compound	system	method	remark	harmonic vibrational frequency [cm^-1]
α-cristobalite SiO2(101) with 4.9 single silanols per nm²	band of the wag of CH2 bonded to C and Ru (the higher in wavenumber of 2 such; one mode per cell) at the reacting site after the step O-H* + Ru(EtCp)(dmpd) → O-Ru(dmpd)* + EtCpH (dmpd = 2,4-dimethylpentadienyl), 1.6 nm² cell	rev-vdW-DF2	such values missed their lab check in r2SCAN+rVV10; the product may have lower forms	1029